the reaction CH3CH2OH* → CH3CH2O* + H* on Mo(110) precovered with 4.5 N(CH3)2 per nm², 1.12 nm² cell / harmonic transition-state theory on r2SCAN+rVV10//rev-vdW-DF2 (remark: the same calculation in rev-vdW-DF2 missed its lab check on clean surfaces' barriers; the layer rearranges into a higher form than its reference, and a lower one may exist; any barrier to entering the layer is left out) / log10 of the unblocked reaction probability per gas-surface encounter at 300 °C (no blocking by the layer): -1.5